compound & space group & method & result \\
\hline
AsSeS & Fdd2, orthorhombic & DFT-r2SCAN & total magnetic moment per atom 0.0 μ_B/atom \\
KTlCl$_4$ & I4$_1$/a, tetragonal & r2SCAN+rVV10 & calculated direct band gap 2.72 eV \\
Fe$_2$Ir$_2$Al & I4/mmm, tetragonal & r2SCAN with spin-orbit coupling in second variation & r2SCAN orbital moment on the atom with the largest magnetic moment 0.060 μ_B \\
NaMn$_2$F$_6$ & P2$_1$/c, monoclinic & DFT-r2SCAN & total magnetic moment per atom 1.0 μ_B/atom \\